We ran LAK on r2SCAN geometries on an O atom (bonded to 2 In and 1 Ga; 2.79 Å from the defect) at an O vacancy (charge +2; the missing O was bonded to 1 In, 1 Ga and 1 Zn; nearest metals Ga at 2.1 Å, In at 2.5 Å, Zn at 2.5 Å, In at 3.3 Å and Ga at 3.4 Å) in amorphous InGaZnO4 of low density (4.75 g/cm³) (remark: such values missed their lab check; a learned potential made the glass) and found that its C_Q(¹⁷O) is 4.90 MHz.